Simulation summary

With MACE-MPA-0 (machine-learned potential), we obtain for Al2 O5 V1 in Cmcm a bulk elastic modulus of 186 GPa.
Calculations on La2 Mg5 Y1 in I4/mmm with DFT-PBEsol yield a bulk elastic modulus of 38 GPa.
Calculations on ordered Ga0.25Al0.75P0.25Sb0.75 in R3m with PET-OMat-S (machine-learned potential) yield a bulk elastic modulus of 52 GPa.
With SevenNet-0 (machine-learned potential), we obtain for MnFe4Co in P3m1 a bulk elastic modulus of 168 GPa.